formula & space group & system & functional & remark & result \\
\hline
CaInO2Cl (100) & C2/m, No. 12 & 10.8 Å thick & GGA-PBEsol & - & theoretical energy gap 2.02 eV \\
NbMo2S2Se4 & Cm, No. 8 & - & HSE06+D3(BJ) & - & mean density of states in a window of roughly ±0.2 eV centred on EF 0.300 states/eV per atom \\
CoPTe & Pmn2_1, No. 31 & - & PET-OMat-S (machine-learned potential) & - & VRH shear modulus G 76.86 GPa; Young's modulus (Voigt–Reuss–Hill average) 190.4 GPa; ν (Hill average) 0.239; polycrystalline longitudinal sound velocity 5.652 km/s; aggregate shear-wave velocity VS 3.311 km/s; θD^el 423.6 K \\
In3Ga2Te5 (110) & I4/mmm, No. 139 & 6.1 Å thick & HSE & doubtful: the k-mesh, or the interpolation on it, may be too coarse & mean density of states in a window of roughly ±0.2 eV centred on EF 0.317 states/eV per atom \\
BaPdSn (001) & P2_13, No. 198 & 10.6 Å thick & MS-PBEl & - & E_vac − EF 3.09 eV \\
Nb3GaC2 & P6_3/mmc, No. 194 & Sc substitutional on Nb (ScNb) (3-fold site), substitution level 1/24 & TM & doubtful: it includes the strain energy of another functional's geometry & energy of substitution -0.16 eV \\
CsZnCdBO3Cl2 & R3 & - & GGA-PBEsol & - & theoretical energy gap 3.17 eV \\
Ga5PAs3Sb (010) & Cm, No. 8 & 6.0 Å thick & r²SCAN & - & electron affinity χ 4.76 eV \\